Computed values

GGA-PBEsol predicts that trigonal Hg3Zn5S5Se3 (P3m1, no. 156) has a B0 of 64 GPa. Measurements on LuPO4 (I41/amd) find a band gap of 8.27 eV (approximate value). vdW-DF predicts that zircon-type LuPO4 (I41/amd) has a calculated bandgap of 5.64 eV. r²SCAN predicts that CoPd (P4/mmm) has a frequency of the lowest Γ-point optical mode (negative values denote imaginary frequencies) of 160.1 cm⁻¹. LDA gives Mg2Pb3S3Se2 (R-3m) (+2% biaxial strain in the (10-10) plane) an average volume per atom of 23.3 Å³/atom. PET-OMat-S (machine-learned potential) predicts that tetragonal TiIrCo2 (P4/mmm, no. 123) has a ΔEf of -0.44 eV atom⁻¹. N12 gives monoclinic MgZnSi2Sb2P2 (C2, no. 5) an average volume per atom of 23.1 Å³/atom. GGA-PBEsol gives orthorhombic TiAl5 (Amm2, no. 38) a calculated bandgap of 0.00 eV. RS-DDH predicts that trigonal ordered Mg0.5Zn0.5S (P3m1, no. 156) (uniaxial [1-100] strain of +2%) has a calculated bandgap of 4.04 eV. GGA-PBEsol predicts that tetragonal Y2ScZn3 (P4/mmm, no. 123) has an electronic density of states near the Fermi level (within about 0.2 eV) of 1.106 states/eV per atom, a GH of 36.98 GPa, a VRH Young's modulus of 94.64 GPa, an elastic stiffness c11 of 98.89 GPa, an elastic stiffness c12 of 56.60 GPa and an elastic stiffness c13 of 56.81 GPa. GGA-PBEsol gives hexagonal MgLaCu2 (P63/mmc, no. 194) an average volume per atom of 19.9 Å³/atom. r²SCAN gives tetragonal ordered MgS0.8Te0.2 (I-4m2, no. 119) (biaxial ε∥ = +2.25%, (001) plane) (remark: without LO-TO splitting) an ω_max(Γ) of 373 cm⁻¹. r²SCAN predicts that tetragonal ZrTiCo2Cu2In2 (P-4m2, no. 115) (biaxial ε∥ = -1.6%, (110) plane) has a frequency of the lowest Γ-point optical mode (negative values denote imaginary frequencies) of 55.43 cm⁻¹. rVV10 predicts that Ti2ZnCl4 (C2/m) (at 2 GPa) has an average volume per atom of 22.0 Å³/atom. vdW-DF-cx gives hexagonal silver copper sulfide (P63/mmc, no. 194) (remark: doubtful: it relaxed to a cell whose proportions differ from the given one's by over 8%) an electronic density of states near the Fermi level (within about 0.2 eV) of 0.036 states/eV per atom. LDA gives Mg2Zn3Se5 (R3m) an average volume per atom of 23.7 Å³/atom. r²SCAN+D4 predicts that K2MgH3F (Immm) (at 1.5 GPa) (remark: without LO-TO splitting) has an ω_max(Γ) of 1332 cm⁻¹.